Calculated properties

* Mn substituting for Sc at the coincidence interface of Al3Sc(111) with two sheets of graphene, one solute atom per 0.87 nm², matched at 3:16 surface cells, rotated by 30°, graphene strained by 1.8% and 1.8%: r2SCAN+rVV10 (remark: the same calculation in r2SCAN missed its lab check; an idealized interface, with no sites tried inside the graphene) Rice-Wang change in the work of separation per solute atom (negative if embrittling) (solute on the Al3Sc fracture surface) 0.00 eV, change in the work of separation per area (solute on the Al3Sc fracture surface) 0.00 J/m²
* aqueous cleavage of the Ge-O bond of Ge(GeH3)2(OH)-OGeH3 (a cluster model of germanium's native oxide) by H2O2 (keeping its O-O bond), plus 3 explicit H2O, etchant conc. 1 M, proceeding associatively: PBE0-D3(BJ)/SMD//B3LYP-D4 (remark: this method missed its lab check) Gibbs energy of the reactant complex relative to the separated reactants (25 °C) 10.9 kJ/mol, Gibbs energy of the first intermediate relative to the separated reactants (adduct, 25 °C) 83.9 kJ/mol, Gibbs energy of the second intermediate relative to the separated reactants (adduct, 25 °C) 78.5 kJ/mol, Gibbs energy of the third transition state relative to the separated reactants (Ge-O breaks and 2 H transfers, 25 °C) 81.5 kJ/mol, Gibbs energy of the product complex relative to the separated reactants (25 °C) 18.1 kJ/mol
* Q³ α-cristobalite SiO$_2$(101) surface (4.9 SiOH nm⁻²), band of the bend of OH bonded to Si (mixed with the Si-O stretch of OH bonded to Si; motion of the slab's own bonds; 2 modes per cell) at the reacting site before the step O-H* + SiMe3(OMe) → O-SiMe2(OMe)* + CH4, A$_{cell}$ = 1.6 nm²: r2SCAN+rVV10 (remark: not checked against measurements) infrared intensity (per cell, field normal to the surface) 1.9 km/mol
* elementary step RuCl2(CO)3(ads) → RuCl(CO)3(ads) + Cl(ads) on CsCl-structured RuSi(110) terminated by both Ru and Si, at N(CH3)2 precoverage of 3.1 nm⁻², supercell area of 0.97 nm²: rev-vdW-DF2 (remark: this method missed its lab check on clean surfaces' barriers; the surface itself rearranges; the barrier may be too high, as the path starts above the reactants' lowest state) activation barrier from the adsorbed reactant 1.23 eV